DFT results

formula & symmetry & case & functional & result \\
\hline
K2GeAs2 & Ibam & As on Ge's site & r2SCAN+rVV10 with HSE06 band edges & transition level above valence band (+1/0) 0.60 eV; transition level below conduction band (+1/0) 0.98 eV; transition level above valence band (0/-1) 1.11 eV; transition level below conduction band (0/-1) 0.46 eV \\
2H epsilon-gallium(II) selenide & - & - & r2SCAN+rVV10 & nearest neighbours (Ga–Ga) 2.43 Å; nearest neighbours (Ga–Se) 2.46 Å \\
Bi4O11Ta2 & P-1, triclinic & (010) facet, BiO-terminated, with O beneath & r2SCAN & outer atoms move out from slab middle (O) -0.07 Å; outer atoms move out from slab middle (Bi) -0.27 Å \\
chalcopyrite BeGeP2 & - & - & r2SCAN with HSE06 band edges & p type limit above valence band -0.17 eV; n type limit below conduction band -0.21 eV \\